{"formula": "alpha-aluminium oxide", "case": "nearest-neighbor Cl_O–F_O pair, defect charge of 0", "xc": "DFT-r2SCAN", "remark": "such values missed their lab check, which had only other elements", "initial-state Al 2p binding-energy shift from the perfect crystal (one atom 1.3 Å from the defect's centre) [eV]": -0.42, "initial-state Al 2p binding-energy shift from the perfect crystal (one atom 2.1 Å from the defect's centre) [eV]": 0.17, "initial-state Al 2p binding-energy shift from the perfect crystal (one atom 2.7 Å from the defect's centre) [eV]": 0.13, "initial-state Al 2p binding-energy shift from the perfect crystal (one atom 2.9 Å from the defect's centre, the 3rd highest in value of 3 sorts there) [eV]": -0.59, "initial-state Al 2p binding-energy shift from the perfect crystal (one atom 2.9 Å from the defect's centre, the 2nd highest in value of 3 sorts there) [eV]": 0.01, "initial-state Al 2p binding-energy shift from the perfect crystal (one atom 2.9 Å from the defect's centre, the highest in value of 3 sorts there) [eV]": 0.33}
{"formula": "AlN (aluminium nitride)", "case": "nearest-neighbor Si_Al–Nᵢ pair, defect charge of 0", "xc": "DFT-r2SCAN", "remark": "such values missed their lab check, which had only other elements", "initial-state Al 2p binding-energy shift from the perfect crystal (one atom 2.4 Å from the defect's centre) [eV]": 0.23, "initial-state Al 2p binding-energy shift from the perfect crystal (one atom 2.7 Å from the defect's centre) [eV]": -0.12, "initial-state Al 2p binding-energy shift from the perfect crystal (one atom 2.8 Å from the defect's centre) [eV]": -0.14, "initial-state Al 2p binding-energy shift from the perfect crystal (mean over 2 atoms 3.1 Å from the defect's centre) [eV]": 0.35, "initial-state Al 2p binding-energy shift from the perfect crystal (one atom 3.2 Å from the defect's centre, the lower in value of 2 sorts there) [eV]": -0.23, "initial-state Al 2p binding-energy shift from the perfect crystal (mean over 2 atoms 3.2 Å from the defect's centre, the higher in value of 2 sorts there) [eV]": -0.07}